crystal & space group & method & calculated bandgap [eV] \\
\hline
cubic Rb$_2$CuTlF$_6$ & Fm-3m, no. 225 & PBEsol+U+SOC & 0.00 \\
CaSnBi2O8 & Cmmm & HSE06 & 0.93 \\